DFT results

La5TlS4 (I4/m) was studied in GGA-PBEsol, where its formation enthalpy equals -1.81 eV/atom.
the Pd$_3$ZnIn$_2$(101) surface (#123) (12.0 Å slab) was studied in LDA, where its density of states N(E) averaged over approximately E$_F$ ± 0.2 eV equals 0.383 states/eV per atom.